| formula | system | method | shortest O-Ir contact [angstrom] | q_Bader(O solute) [e] | Voronoi volume of the O solute [Å³] |
|---|---|---|---|---|---|
| O impurity at an interstitial site in the Σ75 asymmetric GB of fcc Ir, θ = 52.2°, (3 -4 0)/(2 -11 10) | stability rank 1 (of 132 sites, from the most stable down) by ML interatomic potential, 0.9 solute atoms per nm² of area | r2SCAN | 1.99 | -0.88 | 13.2 |